Calculated properties

Ru2ZrSi2 [I4/mmm] was studied in r²SCAN, where its a equals 4.078 angstrom and its lattice parameter c equals 9.328 angstrom.
Al3Cu2NiHf2Sc [Amm2] was studied in GGA-PBEsol (remark: without LO-TO splitting), where its highest phonon wavenumber at q = 0 (without LO–TO splitting) equals 366 1/cm.
Within vdW-DF3-opt1, the neutral point defect V_{Si} in Y6Si2PTe3 [C2/m] (36-atom supercell) is found to have a DOS near EF (about ±0.4 eV) of 0.334 states/eV per atom.
GaNi5Ir2 [Fmmm] was studied in HSE (remark: doubtful: it includes the strain energy of another functional's geometry), where its E_form equals 0.00 eV atom⁻¹.